DFT results

With DFT-r2SCAN, we obtain for a Zn atom (bonded to 5 O; 3.93 Å from the defect) at interstitial H (charge +1; as a hydroxyl; nearest metals Zn at 2.3 Å, Ga at 2.5 Å, In at 2.6 Å, Zn at 2.8 Å and In at 2.9 Å) in underdense amorphous InGaZnO4 of density 5.53 g/cm³ (remark: not checked against measurements; a learned potential made the glass; without the cell's charged background, about 0.2 eV higher per unit of positive charge; with the core hole its sign may differ) a Zn 1s XPS binding energy shift (initial-state approximation) referenced to the mean of all Zn sites in the defect-free film of -0.48 eV and a defect-induced initial-state shift in the Zn 1s binding energy of the same atom of 0.20 eV.